We ran PBEsol on HSE06 geometries on Rh in an interstitial position in Si (charge +1, spin 1, about Td symmetry) (remark: not a gapped ground state in this method) and found that its total rhodium spin population is 0.39 electrons and its total silicon spin population is 1.61 electrons.